Computed values

According to r2SCAN, rhombohedral ZnIn2SnO6 (space group R3) has an electronic dielectric permittivity εel (r2SCAN meta-GGA) of 4.35.
At the r2SCAN level, monoclinic Sr2PrSbO6 (space group P21/c) shows a volume per atom of 15 Å^3/atom.
At the HSE06 level, LiNdTi2O6 (space group Pmc21) shows a largest principal value of the lattice thermal conductivity tensor at 300 K (HSE06, phonon BTE) of 4.14 W/mK.
According to r2SCAN, MoCrAl2B2 (space group Amm2) has a total magnetic moment per atom of 0.0 μB per atom.